Compound & Symmetry & Functional & Highest polar longitudinal frequency [cm-1] \\
\hline
Mg₂Li₂Si₄O₁₁ & No. 2 & DFT-r2SCAN & 1176 \\
CaGa₂S₄ (calcium gallium sulfide) & No. 66 & DFT-r2SCAN & 391 \\
KZnB₃H₁₂ & No. 146 & DFT-r2SCAN & 2563 \\
MgBaSbF & No. 129 & r²SCAN and r²SCAN+rVV10 & 309 \\
Ba₂TeF₂ & No. 139 & r²SCAN and r²SCAN+rVV10 & 337 \\
MgScInS₄ (magnesium scandium indium sulfide) & No. 74 & DFT-r2SCAN & 404 \\
Ba₇Ti₂Nb₄O₂₁ (barium titanium niobium oxide) & No. 166 & DFT-r2SCAN & 857 \\
Ba₄P₂S & No. 227 & r²SCAN and r²SCAN+rVV10 & 254 \\